DFT results

Crystal & Case & Theory & Remark & Result \\
\hline
O vacancy close to the Ge(001)/GeO$_2$ interface & 0.8 Å into the Ge from interface 2, at a site bonded to 2 Ge & hybrid DFT (HSE06) & one site in one model; one charge is only metastable; not converged with the cell's size; this method missed its lab check & (0/-1) charge transition level above the Ge VBM 0.85 eV; depth of the (0/-1) transition level below the Ge conduction band edge -0.18 eV; defect level (0/-1) above E$_V$ of a-GeO$_2$ 4.02 eV; E$_{CBM}$(a-GeO$_2$) − ε(0/-1) 1.17 eV; (-1/-2) charge transition level above the Ge VBM 0.95 eV; depth of the (-1/-2) transition level below the Ge conduction band edge -0.29 eV \\
trivalent Ge center back-bonded to two Ge atoms and one O atom near the Ge(001)/Al$_2$O$_3$ interface & 0.8 Å below the upper Al$_2$O$_3$/Ge(001) interface (interface 1), in the Ge & hybrid DFT (HSE06) & one site in one model; one charge is only metastable; this method failed its lab check on Si and SiC & (+1/0) charge transition level above the Ge VBM -0.36 eV \\